DFT results

## K2MoOCl5 [Pnma], (100) surface, ending in half a plane of O2Cl2 over Mo, 2 Cl, 2 K, Cl, 2 Cl, Cl, 2 K, 2 Cl, Mo and O2Cl2
r2SCAN+rVV10 results
outward relaxation of surface Cl atoms relative to the slab center: -0.07 Å
outward relaxation of surface O atoms relative to the slab center: 0.04 Å

## tetragonal Ca2 O1 P2 Sr2(103) [I4/mmm], half a plane of Sr2Ca termination above P
r²SCAN results
outward relaxation of surface Sr atoms relative to the slab center: -0.49 Å
outward relaxation of surface Ca atoms relative to the slab center: -0.38 Å

## orthorhombic B2 Ni2 Sr1(001) [Cmcm], half a plane of Sr termination above B
r²SCAN results
outward relaxation of surface Sr atoms relative to the slab center: -0.19 Å

## alpha-tin(II) selenide(101) [Pnma], half a plane of Sn termination above Sn
r2SCAN+rVV10 results
outward relaxation of surface Sn atoms relative to the slab center: -0.63 Å

## tetragonal Ba1 Cu1 F1 Se1(101) [P4/nmm], Ba termination above CuF
r²SCAN results
outward relaxation of surface Ba atoms relative to the slab center: -0.14 Å

## orthorhombic SnS (stannous sulfide) [Cmc21], (150) facet, Sn termination above S and Sn
r2SCAN+rVV10 results
outward relaxation of surface Sn atoms relative to the slab center: -0.30 Å

## monoclinic BeP2 (beryllium diphosphide) [C2/c], (11-1) facet, Be3P3 termination above BeP5
r²SCAN results
outward relaxation of surface Be atoms relative to the slab center: -0.44 Å
outward relaxation of surface P atoms relative to the slab center: 0.17 Å

## monocalcium silicate-walstromite(100), O (out of CaO) termination above O, Ca (out of CaO) and SiO
r²SCAN results
outward relaxation of surface O atoms relative to the slab center: -0.14 Å

## LiBa2GaS4 [P21/m], (001) surface, ending in Ba over S
r2SCAN+rVV10 results
outward relaxation of surface Ba atoms relative to the slab center: -0.23 Å

## 2-manganese tetraphosphide(010), P termination above P and Mn
r²SCAN results
outward relaxation of surface P atoms relative to the slab center: -0.05 Å

## orthorhombic Rb2 Se2 Te1(010) [Cmc21], Te termination above 2 Se
r2SCAN+rVV10 results
outward relaxation of surface Te atoms relative to the slab center: 0.15 Å

## elpasolite Cs2NaBiF6 [Fm-3m], (110) surface, ending in half a plane of F over Cs2NaBiF2
r²SCAN results
outward relaxation of surface F atoms relative to the slab center: -0.16 Å